Calculated properties

compound; space group; system; functional; result
magnesium zinc oxide (Mg2ZnO3); C2/m; (100) slab, d_slab = 6.4 Å; PBE; "mean nearest-neighbor separation 2.122 Å; vertical distance between the film's topmost and bottommost nuclei 4.305 Å; minimum atomic pair distance r_min 2.100 Å"
tungsten phosphide (WP); -; slab cut parallel to the (100) plane, approximately 9 Å thick, with Sb on the outermost P sites; PBE; "mean nearest-neighbor separation 2.530 Å; thickness between the outermost atoms 9.028 Å; substituent–host nearest-neighbor distance in the film 2.923 Å"
Cs2ZrF6; P-3m1; (10-10) surface, 5.4 Å film; LDA; "mean nearest-neighbor separation 2.194 Å; vertical distance between the film's topmost and bottommost nuclei 3.342 Å; minimum atomic pair distance r_min 1.971 Å"
Zr2CS MAX phase; P63/mmc; (11-20) slab, d_slab = 5.1 Å; PBEsol; "mean nearest-neighbor separation 2.315 Å; vertical distance between the film's topmost and bottommost nuclei 3.819 Å; minimum atomic pair distance r_min 2.189 Å"
lithium palladium oxide (Li2PdO2); Immm; (010) slab, d_slab = 3.8 Å; PBE; "mean nearest-neighbor separation 1.935 Å; vertical distance between the film's topmost and bottommost nuclei 1.861 Å; minimum atomic pair distance r_min 1.905 Å"
WMoO6; Amm2; sheet, 2 layers; rVV10; "mean nearest-neighbor separation 1.817 Å; thickness between the outermost atoms 13.68 Å; mean layer spacing 7.223 Å"
ordered AlAs0.5Sb0.5; R3m; (11-20) slab, d_slab = 6.3 Å; PBE; "mean nearest-neighbor separation 2.525 Å; vertical distance between the film's topmost and bottommost nuclei 4.956 Å; minimum atomic pair distance r_min 2.449 Å"
hafnium tin sulfide (HfSn3S8); P-3m1; 2D sheet, 3 monolayers; r2SCAN+D3(BJ); "mean nearest-neighbor separation 2.562 Å; thickness between the outermost atoms 14.75 Å; mean layer spacing 5.913 Å"
Sr-Ag-Sn compound SrAg2Sn2; I4/mmm; (100) slab, d_slab = 4.6 Å; LDA; "mean nearest-neighbor separation 2.807 Å; vertical distance between the film's topmost and bottommost nuclei 2.976 Å; minimum atomic pair distance r_min 2.720 Å"
ordered CdS0.6Se0.4; R3m; (11-20) slab, d_slab = 6.4 Å; PBE; "mean nearest-neighbor separation 2.539 Å; vertical distance between the film's topmost and bottommost nuclei 4.763 Å; minimum atomic pair distance r_min 2.487 Å"
delafossite YCuO2; R-3m; (11-20) slab, d_slab = 7.0 Å; PBEsol; "mean nearest-neighbor separation 1.887 Å; vertical distance between the film's topmost and bottommost nuclei 5.129 Å; minimum atomic pair distance r_min 1.791 Å"
ordered GaP0.6As0.4; R3m; (11-20) slab, d_slab = 5.9 Å; PBE; "mean nearest-neighbor separation 2.387 Å; vertical distance between the film's topmost and bottommost nuclei 4.568 Å; minimum atomic pair distance r_min 2.344 Å"